Within DFT (r2SCAN), Al substituting for Si at the Σ3 (111)[1-10] symmetric tilt grain boundary in fluorite NiSi2 (substituting on the most compressed Si site, one solute atom per 0.88 nm²) (remark: not checked against measurements) is found to have a segregation energy from a substitutional site in bulk NiSi2 (negative if bound) of 0.57 eV.